DFT results

Q: What does HSE06-D3(BJ)//r2SCAN+rVV10 give for the reaction GeH3SiH3(g) + H* → GeH3* + SiH4(g) (exchange with a surface group; the molecule's Ge atom gives one of its own H atoms to the leaving group, and takes the surface's) at a surface Si atom on H-terminated Si(111) (1.15 nm² cell) (remark: its k-points omit Γ, so the gap may be too wide)?
A: The computed thin-slab band gap including surface states before the reaction is 1.68 eV, the ε$_{HOMO}$ of the starting slab relative to the vacuum level is -5.24 eV, the slab ε$_{LUMO}$ referenced to the vacuum level (before reaction) is -3.56 eV, the computed E$_{LUMO}$ − E$_{HOMO}$ of the thin slab after the step (surface states counted, any volatile product removed) is 1.68 eV, the vacuum-aligned highest occupied eigenvalue of the slab in the final state without any gas-phase product is -5.26 eV and the E$_{LUMO}$ of the reacted slab vs. vacuum (any gas-phase product removed) is -3.58 eV.